Q: What does r²SCAN give for Zr3Ba2Ra3O11 in P4mm?
A: The calculated density is 7.26 g/cm³, the decomposition energy (negative if stable) is 0 meV atom⁻¹ and the cohesive energy Ec is 6.37 eV per atom.

Q: What does r²SCAN+rVV10 give for β-HfNBr?
A: The calculated minimum direct band gap is 2.74 eV.

Q: What does r²SCAN+rVV10 give for NiK2Cl6 in P6_3mc?
A: The calculated density is 2.74 g/cm³, the decomposition energy (negative if stable) is 21 meV atom⁻¹ and the cohesive energy Ec is 3.08 eV per atom.

Q: What does r²SCAN+U give for Ti2NiMgO6 in R3?
A: The site magnetic moment (max.) is 1.69 μ_B, the μ_0M_s is 0.00 T and the E(lowest non-FM order) − E(FM) is -1 meV per magnetic atom.

Q: What does HSE06 give for half-Heusler ScAuSn in F-43m?
A: The calculated band gap is 0.31 eV.

Q: What does r²SCAN give for OsAlO4 in P2/c?
A: The site magnetic moment (max.) is 1.23 μ_B, the μ_0M_s is 0.00 T and the E(lowest non-FM order) − E(FM) is -81.9 meV per magnetic atom.

Q: What does r²SCAN give for CuPt3Li2 in P6_3/mmc?
A: The modulus of elasticity in shear is 63 GPa and the elastic modulus is 165 GPa.

Q: What does HSE06 give for LuAsO3 in R3c?
A: The average volume per atom is 13.4 Å3/atom.

Q: What does PBE give for Ta2IrB2 in P4/mbm?
A: The net spin moment is 0.00 Bohr magnetons per atom.

Q: What does r²SCAN+U give for Fe2LaSi2O8 in P1?
A: The calculated density is 4.11 g/cm³ and the decomposition energy (negative if stable) is 64 meV atom⁻¹.

Task: estimate the PBE result for Al2Li14Si3 in R-3m.
Answer: calculated density 1.35 g/cm³, decomposition energy (negative if stable) 15 meV atom⁻¹, cohesive energy Ec 2.48 eV per atom and electronic density of states at the Fermi level N(EF) 0.16 per eV per atom

Q: What does r²SCAN give for RhTi2 in I4/mmm?
A: The formation energy per atom is -0.67 eV per atom.

Task: estimate the PBEsol result for V2B2C in R-3m (compare: mixture).
Answer: GGA-PBEsol atomic volume 8.13 Å3/atom and formation energy calculated with the PBEsol functional -0.650 eV per atom

Task: estimate the r²SCAN result for Cd2Ba in Fd-3m.
Answer: net spin moment 0.00 Bohr magnetons per atom

Q: What does r²SCAN+rVV10 give for CsAg2I2Cl in P4/mmm?
A: The net spin moment is 0.00 Bohr magnetons per atom.

Task: estimate the r²SCAN result for Al3AuZr2 in P6_3/mmc.
Answer: site magnetic moment (max.) 0.25 μ_B, μ_0M_s 0.09 T, magnitude of the spin polarisation P at the Fermi energy 37 % and E(lowest non-FM order) − E(FM) 8 meV per magnetic atom